Computed values

clean (111) facet of Cu, reaction Hf(MeCp)2Me(OMe) → Hf(MeCp)2(OMe)* + Me* (Hf(MeCp)2Me(OMe) = methoxo(methyl)bis(methylcyclopentadienyl)hafnium) at a full inhibitor layer of acetic acid (bound by AcOH → C2H3O2* + ½ H2; 6.7 per nm²), less one molecule per cell,, 1.48 nm² cell
functional: optB88-vdW//r2SCAN+rVV10
remark: not checked against measurements; a product has no bond to the surface, and might desorb; the inhibitors move aside, over an unknown barrier
E(adsorbed products) − E(separated reactants): 0.40 eV

reaction Ru(chd)(CO)3* → Ru(CO)3* + chd* on Ru(0001), chd: 1,3-cyclohexadiene
functional: r2SCAN+rVV10//rev-vdW-DF2
remark: this method puts whole depositions too far uphill
ΔE_rxn (species adsorbed separately): -0.62 eV

dissociation of adsorbed Mo(CH2CHCHCH2)2 into adsorbed Mo(CH2CHCHCH2)(CH2CHCHCH) and H on Mo(110)
functional: RPBE//rev-vdW-DF2
remark: this method puts whole depositions too far uphill
ΔE_rxn (species adsorbed separately): -0.44 eV

hydroxylated α-cristobalite SiO2(101) (4.9 OH/nm², single silanols), etch step (*O)3Zr(OH) + HCl(g) → (*O)3ZrCl + H2O(g) (HCl replacing OH; Zr in place of the reacting Si atom), 1.63 nm² cell
functional: rev-vdW-DF2//r2SCAN+rVV10
remark: not checked against measurements
energy of the separated products relative to the separated reactants: -0.35 eV
reaction energy ΔE_r (free reactants to adsorbed products, desorption excluded): -0.92 eV
desorption energy E_des of the volatile product: 0.57 eV